Simulation summary

According to LDA, ZrO2, tetragonal, S.G. P42/nmc, cation sites 6.25% Ba and 6.25% W (cell and ions relaxed to zero stress, single Zr28Ba2W2O64 SQS cell) (remark: the same calculation in r2SCAN+rVV10 missed its lab check; the tetragonal cell is distorted, and is tetragonal only on average) has a total energy relative to the ferroelectric orthorhombic phase (Pca21) of -30.2 meV per formula unit.